{"formula": "CsCdAs3O6", "sg": "R3", "xc": "LDA", "me* [m0]": 0.89}
{"formula": "C4H4N8", "sg": "P21/c", "case": "pressure: 4 GPa", "xc": "TASK", "me* [m0]": 1.38}
{"formula": "PbZn2O3", "sg": "Immm", "xc": "LDA", "me* [m0]": 0.96}
{"formula": "alpha-CF4", "sg": "C2/c", "case": "at 1.5 GPa", "xc": "rVV10", "me* [m0]": 0.66}